Task: estimate the r²SCAN result for Hf_Ca in CaF2 [Fm-3m].
Answer: shortest Hf–F bond length, q = +2 2.12 Å, Hf off-site displacement, q = +2 0.00 Å, shortest Hf–F bond length, q = +1 2.22 Å, Hf off-site displacement, q = +1 0.00 Å, shortest Hf–F bond length, q = 0 2.33 Å and Hf off-site displacement, q = 0 0.00 Å

Task: estimate the DD-RSH-CAM result for Hf_Mg in rutile MgF2 [P42/mnm].
Answer: shortest Hf–F bond length, q = -1 1.99 Å, Hf off-site displacement, q = -1 0.35 Å, shortest Hf–F bond length, q = -2 2.16 Å and Hf off-site displacement, q = -2 0.45 Å